PBEsol on r2SCAN geometries predicts that sodium diffusion via vacancies in cubic RuTi in Pm-3m (on Ti's site, paired with a vacancy of Ti) (remark: not checked against measurements; may not be converged with the cell's size) has a solute–vacancy binding energy (positive = attractive) of -0.50 eV.
r2SCAN with HSE06 band edges predicts that the Br(O) defect in orthorhombic MgZnO2 in Pmc2_1 (an ordered alloy, on the 2a site with 2 Mg + 2 Zn neighbours at a mean 1.98 Å) (remark: a further charge may be stable; this method missed its lab check) has a q_max (stable charge states) of 1 e and a lowest charge state that is stable of 0.00 e.
rev-vdW-DF2//r2SCAN+rVV10 predicts that acetic acid adsorbed on bare α-Al2O3(1-102) (coverage 0.82 per nm², reacted: split into C2H3O2 (on Al) and H (on O), 1 O-H bond opened) (remark: other products may be lower) has an energy of reactive adsorption from the gas phase, negative for exothermic adsorption of -2.83 eV.
DFT (PBEsol) predicts that the band of the symmetric N-H stretch of NH2 bonded to Hf (the higher in wavenumber of 2 such; one mode per cell) at the reacting site after the step N-H* + N-Hf(NH2)3* → (N)2Hf(NH2)2* + NH3 (earlier: HfCl4 binds at N-H and loses Cl as HCl, then NH3 replaces the grafted group's Cl with NH2, releasing HCl (three times)) on β-Si3N4(0001) with 6.0 NH2/nm² and 6.0 NH/nm² (1.5 nm² cell) (remark: such values missed their lab check in r2SCAN+rVV10; the product may have lower forms) has a ν̃_harm of 3421 cm⁻¹.
r2SCAN meta-GGA gives W-doped InGaZnO4 (R3m, 6.25% of Ga sites, 7.7×10²⁰ cm⁻³) (crystal with Ga and Zn in separate layers, periodic array of neutral dopants, at the undoped r2SCAN lattice, site symmetry 3m, no spin-orbit coupling) (remark: not checked against measurements; another form is close in energy, and other methods may prefer it) a rigid-band E_F − E_CBM of the pure host at equal electron concentration of 1.000 eV and a g(E_F) of the undoped host in the rigid-band model at equal electron concentration of 1.5e+21 per eV per cm³.
LAK on r2SCAN geometries gives a Zn atom (neighbours O at 1.89, 2.00, 2.02 and 2.03 Å; nearest metal Zn at 2.76 Å; 5.36 Å from the defect) at an O vacancy holding one H (charge 0; as H on metal; the missing O was bonded to 2 In and 2 Zn; nearest metals In at 1.9 Å, Zn at 2.2 Å, In at 2.3 Å, Zn at 2.3 Å and In at 3.3 Å) in amorphous 4:2:3 indium-gallium-zinc oxide (remark: not checked against measurements; a learned potential made the glass; the isotropic part lacks core polarization; this form is never the stable one in HSE06) a contact hyperfine coupling to the Zn-67 nucleus of 6.2 MHz, a principal ⁶⁷Zn HFCC (smallest in magnitude) of 5.6 MHz, a ⁶⁷Zn HFC tensor principal value of intermediate magnitude of 5.9 MHz and a principal value of A(⁶⁷Zn) with the largest magnitude of 7.2 MHz.
DD-PBE0 on HSE06 geometries gives Ge(Si)-S(O) in quartz (SiO2) in P3_221 (charge -1, spin 1/2, about C1 symmetry, nucleus: O with 1 Si at 1.59 Å and 1 Ge at 1.84 Å, 1.84 Å from the atom with the most spin) (remark: a lower, rearranged state exists) a ¹⁷O A_iso of -131 MHz, a ¹⁷O anisotropic hfi parameter (A∥ − a)/2 of -24.3 MHz, a ¹⁷O nuclear quadrupole coupling e²Qq/h of -4.58 MHz and a ∫(ρ↑ − ρ↓) dV over the atom's Voronoi cell of 0.149 electrons.
HSE06 on r2SCAN+rVV10 geometries gives HfO2:Sr (Pca2₁, 6.25% cation-site substitution, 3.12% of O sites vacant for charge balance) ((111) film at +2% biaxial strain, one quasi-random Hf30Sr2O62 cell, lowest unconstrained path found for polarization reversal in 32 formula units) (remark: the polar phase is strongly distorted; the saddle is unconfirmed) a computed bandgap (at the transition state) of 5.65 eV.